Rh(acac)(CO)2* → Rh(CH3C(O)CHC(CH2)O)(CO)2* + H* on Rh(111) with 15.9 preadsorbed Zn atoms per nm², 1.57 nm² cell, acac: acetylacetonate by RPBE//rev-vdW-DF2 -> saddle-point energy with respect to the gaseous reactant 2.50 eV
monoclinic hafnium oxide (P21/c), Ca-Ta pair (CaHf–TaHf), charge -1, atom: Ta with 7 O at 1.90 to 2.24 Å, part of the defect by PBEsol ΔSCF on r2SCAN geometries (remark: such values missed their lab check, which had only other elements; the frozen core may make Ta's shifts 10 to 20% too large) -> Ta 4f XPS chemical shift vs. Ta on the Hf site (q = +1) -0.58 eV
gaseous Zn(iPr-amd)(C2H5), 10 Pa in 100 Pa of N2, iPr-amd: N,N'-diisopropylacetamidinate by unimolecular rate theory on r2SCAN-D4//PBE0-D3(BJ) (remark: the same calculation in ωB97M-V missed its lab check on main-group rates; faster routes may be missing) -> log₁₀ of the overall single-step unimolecular decomposition rate (s⁻¹) at 400 °C -0.4
gas-phase protonolysis Rh(Me-amd)(CO)2 + PH3 → Rh(PH2)(CO)2 + HMe-amd, HMe-amd: N,N'-dimethylacetamidine, Me-amd: N,N'-dimethylacetamidinate by transition-state theory with Eckart tunneling on r2SCAN-D4//ωB97X-D3(BJ) (remark: the same calculation in ωB97M-V missed its lab check on rates) -> log10 k at 100 °C (high-pressure limit, k in cm³ molecule⁻¹ s⁻¹) -19.4, log10 k at 200 °C (high-pressure limit, k in cm³ molecule⁻¹ s⁻¹) -17.2, log10 k at 300 °C (high-pressure limit, k in cm³ molecule⁻¹ s⁻¹) -16.5, log10 k at 400 °C (high-pressure limit, k in cm³ molecule⁻¹ s⁻¹) -16.1